Simulation summary

Formula & Symmetry & Functional & Result \\
\hline
FeRuIr & P3m1 & DFT (r2SCAN) & largest atomic magnetic moment 2.99 μB; magnetic polarization J 0.00 T; unsigned degree of spin polarisation at E$_{F}$ 0.00 %; lowest energy among non-FM spin configurations, referenced to FM -30 meV per magnetic atom \\
Li3Co2CrO6 & P-3m1 & r²SCAN+U & calculated VBM–CBM gap 2.4 eV \\